DFT results

Task: estimate the PET-OMAD-S (machine-learned potential) result for Ca3Pt4Zn (space group I4/mmm).
Answer: G_Hill 31.45 GPa, polycrystalline Young's modulus (Hill) 85.31 GPa, c11 128.9 GPa, c12 66.18 GPa, c13 93.20 GPa and c33 141.2 GPa